First-principles data

compound, system, functional, averaged surface energy E_surf [J/m²], tensile surface stress averaged over both faces and all in-plane directions [N/m]
(111)-oriented cubic Laves phase LuAl2 surface, "terminated by Lu over Al and, on the other side, terminated by 3 Al over Lu", r²SCAN, 1.43, 1.4